| Compound | System | Method | Remark | Result |
|---|---|---|---|---|
| clean TiN (100) facet | reaction Ru(C6H6)(chd) → Ru(chd)* + C6H6* (Ru(C6H6)(chd) = (benzene)(1,3-cyclohexadiene)ruthenium) at a full inhibitor layer of bis(dimethylamino)dimethylsilane (bound by SiMe2(NMe2)2 → SiC4H12N* + C2H6N*; 1.1 per nm²), less one molecule per cell,, 1.78 nm² surface unit cell | rev-vdW-DF2//r2SCAN+rVV10 | not checked against measurements | reaction energy (from the separated reactants to the adsorbed products) -1.65 eV |
| bare Mo(110) | reaction AlMe3 → C3H8Al* + H* (by C-H scission; AlMe3 = trimethylaluminium), 1.12 nm² cell | RPBE//r2SCAN+rVV10 | not checked against measurements | reaction energy (from the separated reactants to the adsorbed products, with the surface annealed) -1.46 eV |
| amorphous HfO₂ with 6.7×10¹⁴ OH/cm² | reaction O-H* + Hf(MeCp)2Me(OMe) → O-Hf(MeCp)2Me* + MeOH (Hf(MeCp)2Me(OMe) = methoxo(methyl)bis(methylcyclopentadienyl)hafnium) at a full inhibitor layer of acetylacetone (enol) (bound by Hacac + OH* → C5H7O2* + H2O; 3.3 per nm²), less one molecule per cell,, 1.19 nm² surface unit cell | HSE06-D3(BJ)//r2SCAN+rVV10 | not checked against measurements; a spectator ligand has slipped on or left its metal; a surface atom is drawn up, over an unknown barrier; one patch of a glass that a learned potential made | reaction energy (from the separated reactants to the adsorbed products) 1.00 eV |
| clean (111) facet of Cu | reaction [C2H5O]* + Hf(NMe2)4 → NMe2* + [C2H5O]Hf(NMe2)3 (Hf(NMe2)4 = tetrakis(dimethylamido)hafnium) at a full inhibitor layer of ethanol (bound by EtOH → C2H5O* + ½ H2; 4.7 per nm²), 1.48 nm² surface unit cell | optB88-vdW//r2SCAN+rVV10 | not checked against measurements; the separated products may be too high | reaction energy (from the separated reactants to the separated products) 0.16 eV |